Compound, Symmetry, Case, experiment, Theory, Calculated Eg^dir [eV]
Bi1 Li2 Nb1 O6(11-20) surface, "R-3, No. 148", 7.8-Å-thick slab, -, BLYP, 1.006
Bi1 O4 V1(100) surface, "P4/nbm, No. 125", 5.6-Å-thick slab, -, r²SCAN+rVV10, 2.824
Cs1 I2 Rb1, -, "(11-20) surface slab, parent-cubic {110} orientation, thickness of about 11 Å, with replacement of the outermost rubidium by thallium", -, r²SCAN, 3.966
tetragonal rutile SnO2(100) surface, -, 7.2-Å-thick slab, SnO2 (P42/mnm): band gap 3.6 eV (n-type), GGA-PBEsol, 1.765